Simulation summary

At the r2SCAN level, a Zn atom (bonded to 4 O; 2.57 Å from the defect) at interstitial H (charge +1; as a hydroxyl; nearest metals Zn at 2.5 Å, Zn at 2.6 Å, Zn at 2.6 Å, Zn at 2.9 Å and Zn at 3.0 Å) in amorphous In-Ga-Zn-O (In:Ga:Zn = 1:1:2) (remark: not checked against measurements; a learned potential made the glass; includes a lasting rearrangement of the glass; without the cell's charged background, about 0.2 eV higher per unit of positive charge; with the core hole its sign may differ) shows a ΔE_B(Zn 1s, initial state) with respect to the pristine-film Zn average of -0.08 eV and an initial-state Zn 1s core-level binding energy shift relative to the same atom in the defect-free structure of 0.06 eV.
At the r2SCAN level, a Zn atom (bonded to 4 O; 2.58 Å from the defect) at interstitial H (charge +1; as a hydroxyl; nearest metals Ga at 2.5 Å, Zn at 2.5 Å, Zn at 2.6 Å, Zn at 2.7 Å and In at 2.8 Å) in amorphous In-Ga-Zn-O (In:Ga:Zn = 1:1:4) (remark: not checked against measurements; a learned potential made the glass; without the cell's charged background, about 0.2 eV higher per unit of positive charge; with the core hole its sign may differ) shows a ΔE_B(Zn 1s, initial state) with respect to the pristine-film Zn average of -0.04 eV and an initial-state Zn 1s core-level binding energy shift relative to the same atom in the defect-free structure of 0.01 eV.